When Ba2PdGe (R3m) is calculated with DFT (PBEsol), the lowest Γ-point phonon frequency excluding acoustic modes (imaginary reported as negative) is 57.90 cm^-1.

When SrSnS2 (P21/m) is calculated with DFT (PBEsol), the lowest Γ-point phonon frequency excluding acoustic modes (imaginary reported as negative) is 41.50 cm^-1.

When AuPtCa2 (No. 11) is calculated with SevenNet-l3i5 (machine-learned potential), the lowest Γ-point phonon frequency excluding acoustic modes (imaginary reported as negative) is 44.43 cm^-1.

We ran PET-OMat-S (machine-learned potential) on Pt6MnMg5 (No. 71) and found that its lowest Γ-point phonon frequency excluding acoustic modes (imaginary reported as negative) is 77.89 cm^-1.

We ran PET-OMat-S (machine-learned potential) on CaPtP (P213) and found that its lowest Γ-point phonon frequency excluding acoustic modes (imaginary reported as negative) is 60.89 cm^-1.

We ran rVV10 on CuAsO2 (No. 2) and found that its lowest Γ-point phonon frequency excluding acoustic modes (imaginary reported as negative) is 58.68 cm^-1.

When W2SrO6 (No. 12) is calculated with DFT (PBEsol), the lowest Γ-point phonon frequency excluding acoustic modes (imaginary reported as negative) is 110.8 cm^-1.

We ran PET-OMAD-S (machine-learned potential) on Sc4Y (No. 87) and found that its lowest Γ-point phonon frequency excluding acoustic modes (imaginary reported as negative) is 121.2 cm^-1.